1. isolated Ca atom on free-standing monolayer 1H-MoS2 with one Nb-for-Mo substitution, TS for passing through the sheet: r2SCAN+rVV10 shortest Ca-Nb distance 2.94 Å, deformation energy of the sheet 7.40 eV